Computed values

formula	case	method	remark	Ea from the adsorbed state [eV]	saddle-point energy relative to the separated reactants [eV]	effective activation energy Ea,eff (largest uphill climb from any state to a later one) [eV]
pristine monoclinic HfO2(001)	etch step *HfBr2 + HBr(g) → *HfBr2-Br + H (on 1 O) (HBr splitting its H-Br bond; once the site has reacted with 2 HBr), surface unit cell of 1.06 nm²	ωB97M-V//r2SCAN+rVV10	not checked against measurements; the surface is metastable, as it has a lower form	0.10	-0.20	0.10